First-principles data

With SevenNet-l3i5 (machine-learned potential), we obtain for Eu$_2$HgSeTe$_2$ (space group I4/mmm, No. 139) an incompressibility of 33 GPa.
With vdW-DF2, we obtain for NbCo$_2$Si (space group Fm-3m, No. 225) a magnetization M of 0.45 μB per atom.